DFT results

With PBEsol, we obtain for the (001) face of Ni1 Si1 [Pmmn] (thickness t = 9.4 Å) an electronic DOS in a window of about ±0.2 eV centered on the Fermi energy of 0.445 states/eV per atom.
Calculations on ordered Si0.5Ge0.5 [Imm2] with optB86b-vdW yield a calculated energy gap between occupied and unoccupied states of 0.000 eV.
Calculations on the (010) face of Mg1 O3 Zn2 [Imm2] (thickness t = 19.6 Å) with HSE06 yield an E_vac − E_VBM of 7.11 eV.
With SCAN, we obtain for Ge2 O8 Si1 Sn1 [Imm2] a calculated largest energy gap near the Fermi level of 2.446 eV and a calculated energy gap between occupied and unoccupied states of 2.446 eV.
With rev-vdW-DF2, we obtain for a sheet of InGaS2 [P-3m1] (2 layers) (remark: doubtful) an E_vac − E_CBM of 5.09 eV.
Calculations on the (001) face of Ni3 Sb2 Sn2 [C2/m] (thickness t = 5.1 Å) with vdW-DF-cx (remark: doubtful: it includes the strain energy of another functional's geometry) yield a surface energy γ of 1.05 J/m2.
Calculations on a neutral vacant Pt site (Va(Pt)) in 1T-PtSe2 [P-3m1] (27-site supercell) with rev-vdW-DF2 yield an electronic DOS in a window of about ±0.4 eV centered on the Fermi energy of 0.284 states/eV per atom.
Calculations on the (100) face of rutile-type IrO2 (thickness t = 4.5 Å) with optB86b-vdW (remark: doubtful: it includes the strain energy of another functional's geometry) yield a surface energy γ of 2.22 J/m2.
With HSE06, we obtain for ordered Al0.5Ga0.5As [Cm] a calculated Eg of 1.89 eV.
Calculations on a (100)-oriented film of Al1 Ge1 Mn1 (~10 Å thick, outermost Mn replaced by Cr) with PBE yield a work function of 4.45 eV.
With HSE06@PBE, we obtain for a neutral vacant O site (Va(O)) (site 3 of 3) in Ge1 O6 Si2 [C2] (36-site supercell) a calculated largest energy gap near the Fermi level of 5.821 eV and a calculated energy gap between occupied and unoccupied states of 5.821 eV.
Calculations on the (11-20) surface of GeSiCSn [P3m1] (5.6 Å film) with PBEsol yield a work function of 4.96 eV.